{"compound": "a single Re adatom on W(100)", "method": "GGA-PBEsol", "remark": "the same calculation in r2SCAN+rVV10 missed its lab check on metal adatoms", "adsorption energy relative to the free atom (negative = bound) [eV]": -8.503}